First-principles data

According to PBEsol, the (11-20) PbHgS<sub>2</sub> surface (#160) (t<sub>film</sub> = 4.1 Å) has an E<sub>surf</sub> of 0.17 J/m².

According to PBEsol, the (010) PdAuSn<sub>8</sub> surface (#21) (t<sub>film</sub> = 17.4 Å) has an E<sub>surf</sub> of 0.46 J/m².

At the PET-OMat-S (machine-learned potential) level, the (001) rock-salt lanthanum monotelluride surface (#225) (t<sub>film</sub> = 19.5 Å) shows an E<sub>surf</sub> of 0.33 J/m².

At the PBE level, the (10-10) SiPb surface (#186) (t<sub>film</sub> = 7.7 Å) shows an E<sub>surf</sub> of 0.49 J/m².